MACE-MPA-0 (machine-learned potential) predicts that manganese silicide (MnSi) (space group P63/mmc, hexagonal) has an energy difference ΔE with respect to the P213 phase of 760.8 meV/atom. LDA predicts that B2 cobalt monosilicide (remark: doubtful: it includes the strain energy of another functional's geometry) has an energy difference ΔE with respect to the P213 phase of 216.2 meV/atom. WC gives MgPt intermetallic (space group R-3m, rhombohedral) (remark: doubtful: it includes the strain energy of another functional's geometry) an energy difference ΔE with respect to the P213 phase of 131.2 meV/atom. rSCAN gives PtSi (space group P63mc) (remark: doubtful: it includes the strain energy of another functional's geometry) an energy difference ΔE with respect to the P213 phase of 43.84 meV/atom. r²SCAN gives osmium monosilicide (OsSi) (space group P63/mmc, hexagonal) (started as NiAs type) (remark: doubtful: it includes the strain energy of another functional's geometry) an energy difference ΔE with respect to the P213 phase of 327.8 meV/atom. SCAN predicts that ruthenium germanide (RuGe) (space group P63/mmc, hexagonal) (started as NiAs type) (remark: doubtful: it includes the strain energy of another functional's geometry) has an energy difference ΔE with respect to the P213 phase of 143.0 meV/atom. r²SCAN gives stishovite (silicon dioxide) (space group P42/mnm, tetragonal) (remark: doubtful: it includes the strain energy of another functional's geometry) an energy difference ΔE with respect to the P213 phase of 131.3 meV/atom. TPSS predicts that nickel monosilicide (NiSi) (space group P63/mmc, hexagonal) (started as NiAs type) (remark: doubtful: it includes the strain energy of another functional's geometry) has an energy difference ΔE with respect to the P213 phase of 76.24 meV/atom. LAK gives iron monosilicide (FeSi) (space group Fm-3m, cubic) (remark: not the ground state; doubtful: it includes the strain energy of another functional's geometry) an energy difference ΔE with respect to the P213 phase of 659.5 meV/atom.